{"formula": "Nd2AlVO6", "sg": "P21/c", "xc": "DFT-HSE06", "remark": "4f levels left out", "calculated energy band gap [eV]": 2.94}
{"formula": "Y2Rh4GaSi3", "sg": "P-4m2", "xc": "DFT-r2SCAN", "unscreened plasma frequency [eV]": 4.07, "root-mean-square Fermi velocity [×10⁵ m/s]": 4.29, "ρ_0 × λ [×10⁻¹⁶ Ω m²]": 14.0, "lowest free-carrier plasma energy [eV]": 2.52, "ħω_p (max) [eV]": 4.65, "ρλ product along the best axis [×10⁻¹⁶ Ω m²]": 10.9}